Calculated properties

Sc2ZrWOs4 (P4/mmm) was studied in DFT (r2SCAN), where its shear modulus μ equals 121 GPa and its Young's modulus equals 310 GPa.

alpha-tantalum hemicarbide (P-3m1) was studied in DFT (r2SCAN), where its shear modulus μ equals 149 GPa and its Young's modulus equals 378 GPa.

CaCo3As8O16 (P-4b2) was studied in r2SCAN+U, where its shear modulus μ equals 20 GPa and its Young's modulus equals 54 GPa.

Within DFT (r2SCAN), Ni2Pt2B (P63/mmc) is found to have a shear modulus μ of 68 GPa and a Young's modulus of 187 GPa.